DFT results

DFT-PBEsol predicts that BeCd3Te4 [Amm2] has a lowest optical phonon at the zone centre (negative if imaginary) of 24.22 cm⁻¹. r2SCAN+D3(BJ) gives Ca3Sb2S4Te2 [R-3m, rhombohedral] ((0001) plane strained biaxially by -1.5%) a volume of 25.7 Å³ per atom.